Computed values

Formula & Space group & System & Theory & Result \\
\hline
CsRbCaH4 & I4mm & - & PET-OMAD-S+D3(BJ) (machine-learned potential) & min. optical phonon freq. at Γ (imag. as negative) 64.18 cm^-1 \\
CaY₄ & No. 87 & - & r2SCAN meta-GGA & cell volume per atom 34.6 Å³ per atom \\
KAgSe & No. 129 & +3.6% [001]/[110] shear strain & DD-r2SCANH & theoretical energy band gap 1.90 eV \\
Au2Pd & I4/mmm & - & DFT (PBEsol) & calculated density 17.03 g cm⁻³; nearest-neighbor distance averaged over all atoms 2.775 Å; lattice parameter along the a axis 3.370 Å; average of the 10 shortest interatomic distances from the Pd site 2.795 Å \\